First-principles data

| Compound | Symmetry | Case | Theory | Remark | Result |
|---|---|---|---|---|---|
| monoclinic In$_2$Te | C2/m | -1.5% (001) biaxial strain | SOGGA | - | V/N 28.2 Å³ per atom |
| trigonal RhAgS$_2$ | P$\bar{3}$m1 | constrained to the NaRhS$_2$ lattice | vdW-DF-cx | doubtful: the gap is so narrow that the bands may be crossed or inverted | theoretical bandgap 0.07 eV |